Computed values

TiSnS3Se (P3m1), neutral S-on-Sn antisite, 24-atom cell, from the pure elements
functional: r2SCAN
remark: doubtful: it includes the strain energy of another functional's geometry
energy of formation: 3.1 eV

Ga6TeSe5, neutral gallium vacancy (next to 1 Ga, 2 Se and 1 Te) in a sheet, 36-atom cell, from the pure elements
functional: MACE-MPA-0 (machine-learned potential)
energy of formation: 1.8 eV